Simulation summary

harmonic transition-state theory on rev-vdW-DF2 gives the surface reaction CCHCHCHCC_ads → CCHCHCHC_ads + C_ads over Ir(211) (remark: this method missed its lab check on barriers) a base-10 logarithm of the forward reaction rate constant in s⁻¹ at 200 °C of 4.1, a base-10 logarithm of the forward reaction rate constant in s⁻¹ at 300 °C of 5.8, a base-10 logarithm of the forward reaction rate constant in s⁻¹ at 400 °C of 7.1 and a lg(k_rev/s⁻¹) at 300 °C, site-normalised, unit coverages of 4.0.

harmonic transition-state theory on RPBE//rev-vdW-DF2 predicts that the dissociation of Ti(cyclo[CCHCHCHCH])Cl₃* into TiCl₃* and cyclo[CCHCHCHCH]* on N/Ti-terminated TiN(100) (remark: close to its periodic image, so may depend on the cell's size) has a base-10 logarithm of the forward reaction rate constant in s⁻¹ at 200 °C of -7.6, a base-10 logarithm of the forward reaction rate constant in s⁻¹ at 300 °C of -4.0, a base-10 logarithm of the forward reaction rate constant in s⁻¹ at 400 °C of -1.5 and a lg(k_rev/s⁻¹) at 300 °C, site-normalised, unit coverages of 6.8.